Computed values

At the ωB97M-V//ωB97X-D3(BJ) level, gaseous CF3CF2CO (remark: not checked against measurements) shows a first adiabatic ionization energy of 8.50 eV.
According to r2SCAN+rVV10, imidazole adsorbed on Si(100)-(2×1), with one OH and one H on each dimer, and every OH on the same side of the row (coverage 0.85 per nm², intact) (remark: not checked against measurements) has an adsorption energy, negative when adsorption is favourable of -0.82 eV.
According to rev-vdW-DF2, the AlH(CH3)2Br + TiBr3 → Ti(CH3)Br3 + AlH(CH3)Br reaction with all species adsorbed on Al-terminated Al3Ti(110) (remark: this method missed its lab check; the program warned about an electronic state) has an activation energy relative to the separately adsorbed reactants of 0.40 eV.
According to transition-state theory with Eckart tunneling on ωB97M-V//ωB97X-D3(BJ), the gas-phase abstraction Pt(CH3)2(CO)2 + H → Pt(CH2)(CH3)(CO)2 + H2 (remark: not checked against measurements) has a base-10 logarithm of the limiting high-pressure rate constant k_∞ in cm³ molecule⁻¹ s⁻¹ at 100 °C of -14.7, a base-10 logarithm of the limiting high-pressure rate constant k_∞ in cm³ molecule⁻¹ s⁻¹ at 200 °C of -13.9, a base-10 logarithm of the limiting high-pressure rate constant k_∞ in cm³ molecule⁻¹ s⁻¹ at 300 °C of -13.4 and a base-10 logarithm of the limiting high-pressure rate constant k_∞ in cm³ molecule⁻¹ s⁻¹ at 400 °C of -13.0.
At the r2SCAN-D4//PBE0-D3(BJ) level, the gas-phase reaction SiHCl3 + NH3 → SiCl3(NH2) + H2 (remark: not checked against measurements; the barrier from the reactants' complex may be much higher) shows an apparent enthalpy barrier of the single step at 298 K, relative to infinitely separated reactants of 137.1 kJ/mol.
At the DFT (LDA) level, perovskite CaTiO3 with 2 La for Ca and 2 Ga for Ti in 8 formula units (one quasi-random cell, stress-free, space group Pm, pseudocubic axes a ≤ b ≤ c) (remark: not checked against measurements) shows an a of 3.786 Å, a b of 3.795 Å, a c-axis lattice constant of 3.803 Å and a volume per formula unit of 54.63 Å^3.
According to ωB97M-V//ωB97X-D3(BJ), the gas-phase abstraction Ni(acac)2 + Cl → Ni(CH3C(O)CHC(CH2)O)(acac) + HCl (acac: acetylacetonate) (remark: this method missed its lab check on activation energies; a ground state's spin is unsure) has a H(TS) − H(separated reactants) at 298 K on the quartet path of -11.2 kJ/mol.
According to HSE06 on r2SCAN+rVV10 geometries, tetragonal Hf0.5Zr0.5O2 (P42/nmc) whose cation sites are 12.5% La and 6.25% Ge and whose O sites are 3.12% vacant for charge compensation (zero pressure, one Hf13Zr13La4Ge2O62 SQS) (remark: not checked against measurements; the tetragonal cell is distorted, and is tetragonal only on average) has a highest occupied electronic level measured from that of the polar Pca2_1 structure, with energies lined up at the anions of 0.00 eV and a CBO with respect to the polar Pca21 phase, aligned at the anions of 0.11 eV.
At the RPBE//rev-vdW-DF2 level, the C6H6 adsorbate layer on the Si termination of hexagonal MoSi2(10-11) (slab area 1.07 × 10⁻¹⁴ cm² per cell) (remark: not checked against measurements; a wider cell binds a lone adsorbate more strongly) shows an average chemisorption or physisorption energy per adsorbate at 0.9 per nm², negative if bound of 1.30 eV.
At the DFT (PBEsol) level, substitutional Ti on the Al sublattice at the Σ3 (112)/[1-10] STGB in L1_2 Al3Sc (one impurity atom per 1.64 nm²) (remark: not checked against measurements; the cut leaves faces that lie above the crystal's plain ones) shows a Rice-Wang change in work of separation per solute atom, solute left in its as-cleaved position (negative if embrittling) of 1.13 eV.
At the r2SCAN+rVV10//rev-vdW-DF2 level, the reaction Mo((CH3)3CN)2(N(CH3)2)2* + H* → Mo((CH3)3CN)2(N(CH3)2)* + HN(CH3)2* on Mo(321) (remark: the same calculation in rev-vdW-DF2 missed its lab check; only an estimate, as no saddle converged) shows an activation energy relative to the separately adsorbed reactants of 1.41 eV.
According to transition-state theory on PBE0-D3(BJ), the gas-phase reaction In(iPr-amd) + H2O → In(OH) + HiPr-amd (iPr-amd: N,N'-diisopropylacetamidinato) (remark: not checked against measurements; the saddle lies below the separated products; the reactants first form a complex; the barrier from the reactants' complex may be much higher) has a log10 of the pseudo-first-order rate coefficient (s⁻¹) at 200 °C under 100 Pa of the co-reactant of 4.1, a log10 of the pseudo-first-order rate coefficient (s⁻¹) at 300 °C under 100 Pa of the co-reactant of 3.7 and a log10 of the pseudo-first-order rate coefficient (s⁻¹) at 400 °C under 100 Pa of the co-reactant of 3.4.
According to DFT (PBEsol), Al6Re in Cmcm (r2SCAN structure, axes b < a < c) has an average Fermi velocity of 5.67 ×10⁵ m/s.
According to HSE06 (relaxed in HSE06), a substitutional fluorine impurity (F_O) in an amorphous oxide of Ga and Zn in the atomic ratio 2:1 (in place of an O atom that had three Ga neighbors at 1.89, 1.93 and 1.96 Å, Fermi level at the bottom of the conduction band, with 1/2 F2 and 1/2 O2 as references) (remark: a learned potential made the glass; not checked against measurements; one site in one model) has a formation energy in charge state +1 of -0.49 eV.
According to r2SCAN+rVV10//rev-vdW-DF2, Ti(NH3)I2(ad) → Ti(NH2)(HI)I(ad) on TiN(100) (N/Ti-terminated) (remark: this method puts whole depositions too far uphill) has a reaction energy E_rxn, non-interacting separate adsorbates of 1.29 eV.
According to DFT (r2SCAN), polar orthorhombic (Pca21) Hf0.5Zr0.5O2 with Ce on 6.25% of the cation sites ((111) film at -3% biaxial strain, one quasi-random Hf15Zr15Ce2O64 cell, lowest unconstrained path found for polarization reversal in 32 formula units) (remark: not checked against measurements; the path passes a structure below both polar states) has an energy barrier for polarization reversal of 7.9 meV per formula unit.
According to HISS, an O vacancy near the interface of amorphous HfO2 on amorphous InGa3Zn2O8 (3.4 Å into the amorphous HfO2 from interface 1, at a site bonded to 4 Hf, Fermi level at the VBM of amorphous InGa3Zn2O8, against O2 molecules) (remark: one site in one model; not converged with the cell's size; a lower structure may be missing; not checked against measurements) has a defect formation energy in charge state +2 of -4.81 eV.
According to r2SCAN+rVV10, wz-Al0.75Sc0.25N with a cation-site Lu concentration of 8.33% (zero pressure, one Al32Sc12Lu4N48 SQS) (remark: not checked against measurements) has a lattice constant a of 3.275 Å and a c-axis lattice parameter of 5.019 Å.
According to DFT (r2SCAN), an O atom (bonded to 1 In and 3 Zn; 2.77 Å from the defect) at an O vacancy holding one H (charge +1; as H on metal; the missing O was bonded to 2 In and 2 Zn; nearest metals Zn at 2.0 Å, Zn at 2.1 Å, In at 2.1 Å, In at 2.4 Å and Zn at 3.4 Å) in amorphous In-Zn oxide (In:Zn = 1:2) (remark: not checked against measurements; a learned potential made the glass; without the cell's charged background, about 0.2 eV higher per unit of positive charge; with the core hole its sign may differ) has an initial-state O 1s core-level shift (CLS) from the mean O binding energy in the defect-free film of 0.05 eV and an O 1s BE shift (initial state only, same atom, defective minus pristine) of 0.27 eV.
According to DFT (r2SCAN), a Zn atom (bonded to 5 O; to 4 O without the defect; 3.19 Å from the defect) at an O vacancy holding one H (charge +1; as H on metal; the missing O was bonded to 1 In, 2 Ga and 1 Zn; nearest metals Zn at 2.0 Å, Ga at 2.2 Å, In at 2.3 Å, Zn at 3.3 Å and Ga at 3.4 Å) in InGaZnO4 in the amorphous phase (remark: not checked against measurements; a learned potential made the glass; includes a lasting rearrangement of the glass; without the cell's charged background, about 0.2 eV higher per unit of positive charge; with the core hole its sign may differ) has an initial-state Zn 1s core-level shift (CLS) from the mean Zn binding energy in the defect-free film of -0.18 eV and a Zn 1s BE shift (initial state only, same atom, defective minus pristine) of -0.21 eV.
At the rev-vdW-DF2 level, B substituting for Si at the coincidence interface of Si-terminated CoSi2(111) with two sheets of graphene (one solute atom per 1.10 nm², matched at 3:7 surface cells, rotated by 10.9°, graphene strained by 0.1% and 0.1%) (remark: not checked against measurements; an idealized interface, with no sites tried inside the graphene) shows an E_seg at the most stable segregation site, relative to a substitutional site in bulk CoSi2 (negative if bound) of -0.51 eV.
At the rev-vdW-DF2//r2SCAN+rVV10 level, the etch step (*O)SiF3 + FNO(g) → *ONO + SiF4(g) (FNO breaking the last Si-O back bond; once the site has reacted with 2 HF) on fluorine-covered α-cristobalite SiO2(101) at 4.9 F atoms/nm² (simulation box with 1.63 nm² in-plane area) (remark: not checked against measurements) shows an energy change on adsorption of the intact reactant (negative if bound) of -0.47 eV, a reaction energy ΔE_r (free reactants → free products) of -0.09 eV, a net energy change from separated reactants to separated products at the best site located of -0.16 eV, an energy of reaction from infinitely separated reactants to surface-bound products prior to desorption of -0.30 eV and a desorption energy of the gas-phase product of 0.21 eV.
At the scalar-relativistic PBE0 level, an isolated pair of neutral Rb and Pt atoms (lowest electronic state found, head-on collision, by centre-of-mass energy) (remark: not checked against measurements) shows a r_min at 300 eV of 0.949 Å, a r_min at 1000 eV of 0.707 Å and a r_min at 3000 eV of 0.518 Å.
At the DFT (LDA) level, yttrium- and gadolinium-doped Pca2_1 HfO2 with the two dopants on 6.25% and 6.25% of the cation sites respectively and 3.12% of the O sites vacant for charge compensation (0 GPa, Hf28Y2Gd2O62 quasirandom supercell, single configuration, single domain, 1-axis on the long axis, 3-axis on the polarization vector as defined from cubic fluorite) (remark: not checked against measurements) shows a piezoelectric coefficient d33 of -1.8 pm/V, a piezoelectric coefficient d31 of 4.5 pm/V, a piezoelectric coefficient d32 of -3.8 pm/V, a piezoelectric coefficient d15 of 7.1 pm/V, a piezoelectric coefficient d24 of 10.3 pm/V and a piezoelectric strain coefficient d33,f of a laterally clamped film, along c of -1.71 pm/V.